{"formula": "anatase-type zirconium oxide", "measured": "ZrO2 (cubic, Fm-3m): refractive index = 2.15 (probably yttria-stabilised); ZrO2 (phase not stated): electronic permittivity = 4.8 (from refractive index squared), size of the birefringence = 0.07", "xc": "DFT-r2SCAN", "lowest ω_opt(Γ) (< 0 if imaginary) [cm-1]": 135.5, "mean clamped-ion dielectric constant": 4.122, "static refractive index n(0) averaged over directions": 2.030, "double refraction (n_e − n_o)": -0.037}
{"formula": "trigonal Nb2W3Mo4", "sg": "P-3m1", "xc": "DFT-HSE06", "lowest ω_opt(Γ) (< 0 if imaginary) [cm-1]": 122.4}
{"formula": "orthorhombic Sr2AuSb", "sg": "Amm2", "xc": "GAM", "remark": "doubtful: it relaxed to a cell whose proportions differ from the given one's by over 8%", "lowest ω_opt(Γ) (< 0 if imaginary) [cm-1]": 41.57}
{"formula": "ZnAl2SnO6", "sg": "P-3m1", "xc": "r2SCAN+D3(BJ)", "lowest ω_opt(Γ) (< 0 if imaginary) [cm-1]": 54.75}
{"formula": "orthorhombic Ca2Zn2AsS2Cl", "sg": "Imm2", "xc": "DFT-r2SCAN", "lowest ω_opt(Γ) (< 0 if imaginary) [cm-1]": -138.4}
{"formula": "tetragonal ZrPd2Au", "sg": "I4/mmm", "xc": "DFT-HSE06", "lowest ω_opt(Γ) (< 0 if imaginary) [cm-1]": 120.8}
{"formula": "tetragonal ZrNbAs", "sg": "I4/mmm", "case": "biaxially strained by -1.6% in the (001) plane", "xc": "DFT-HSE06", "lowest ω_opt(Γ) (< 0 if imaginary) [cm-1]": 118.2}
{"formula": "orthorhombic Hf2CrN", "sg": "Immm", "case": "in the Hf2TiN lattice", "xc": "PET-OMat-S (machine-learned potential)", "lowest ω_opt(Γ) (< 0 if imaginary) [cm-1]": 94.02}
{"formula": "tetragonal Sn4S5", "sg": "I4/m", "xc": "DFT-HSE06", "lowest ω_opt(Γ) (< 0 if imaginary) [cm-1]": 51.11}
{"formula": "tetragonal B7N5P2", "sg": "I-4m2", "xc": "PET-OMat-S+D3(BJ) (machine-learned potential)", "lowest ω_opt(Γ) (< 0 if imaginary) [cm-1]": 192.7, "mean phonon thermal conductivity κ_ph at a temperature of 300 K [W/m-K]": 166.6, "lattice thermal conductivity κ_⊥ (normal to c) at room temperature [W/m-K]": 208.4, "average lattice thermal conductivity of the isotopically pure crystal at room temperature [W/m-K]": 189.4}
{"formula": "hexagonal CrNiP", "sg": "P-62m", "xc": "DFT-r2SCAN", "lowest ω_opt(Γ) (< 0 if imaginary) [cm-1]": 163.7}
{"formula": "rhombohedral NaAu2AlF6", "sg": "R-3", "case": "in the NaAg2AlF6 lattice", "xc": "DFT-PBEsol", "lowest ω_opt(Γ) (< 0 if imaginary) [cm-1]": -46.68}
{"formula": "monoclinic NaLiAu2F8", "sg": "C2/m", "case": "biaxially strained by +2.4% in the (001) plane", "xc": "SevenNet-0 (machine-learned potential)", "lowest ω_opt(Γ) (< 0 if imaginary) [cm-1]": -77.38}
{"formula": "tetragonal Ca2IrH5", "sg": "I4mm", "xc": "DFT-PBEsol", "lowest ω_opt(Γ) (< 0 if imaginary) [cm-1]": 151.9}
{"formula": "tetragonal Cu2InGaS4", "sg": "I-4", "case": "shear strain of +5.4% between the [001] and [110] directions", "xc": "DFT-r2SCAN", "lowest ω_opt(Γ) (< 0 if imaginary) [cm-1]": 75.60}
{"formula": "Sn7C", "sg": "Pmm2", "xc": "DFT-HSE06", "lowest ω_opt(Γ) (< 0 if imaginary) [cm-1]": 37.26}
{"formula": "MnTlAl2", "sg": "I4/mmm", "xc": "HISS", "remark": "not the ground state", "lowest ω_opt(Γ) (< 0 if imaginary) [cm-1]": 68.79}
{"formula": "orthorhombic MnPd5", "sg": "Cmmm", "xc": "DFT-r2SCAN", "lowest ω_opt(Γ) (< 0 if imaginary) [cm-1]": 119.6}
{"formula": "tetragonal V2Mn3", "sg": "I4/mmm", "case": "in the V2Ru3 lattice", "xc": "DFT-r2SCAN", "remark": "doubtful", "lowest ω_opt(Γ) (< 0 if imaginary) [cm-1]": 137.4}
{"formula": "monoclinic RbKSb2S4", "sg": "C2", "case": "biaxially strained by -0.8% in the (001) plane", "xc": "PET-OMat-S+D3(BJ) (machine-learned potential)", "lowest ω_opt(Γ) (< 0 if imaginary) [cm-1]": 42.47}
{"formula": "monoclinic MgGe4O9", "sg": "C2", "xc": "DFT-PBEsol", "lowest ω_opt(Γ) (< 0 if imaginary) [cm-1]": -59.83, "mean clamped-ion dielectric constant": 3.635, "static refractive index n(0) averaged over directions": 1.907}
{"formula": "HfTaRh6", "sg": "P4/mmm", "xc": "DFT-PBEsol", "lowest ω_opt(Γ) (< 0 if imaginary) [cm-1]": 117.1, "phonon resistivity ρ_ph perpendicular to c at room temperature [micro-ohm cm]": 8.427, "c-axis resistivity due to electron-phonon scattering at room temperature [micro-ohm cm]": 9.028, "λ": 0.249, "electronic mean free path ℓ at room temperature [nm]": 11.79}
{"formula": "monoclinic SnFBr", "sg": "C2/m", "case": "at p = 8 GPa", "xc": "rVV10", "lowest ω_opt(Γ) (< 0 if imaginary) [cm-1]": 54.76}
{"formula": "trigonal Ga2Al2N3P", "sg": "P3m1", "case": "(0001)-plane biaxial strain: +1.6%, cell clamped out of plane", "xc": "DFT-HSE06", "lowest ω_opt(Γ) (< 0 if imaginary) [cm-1]": 80.43}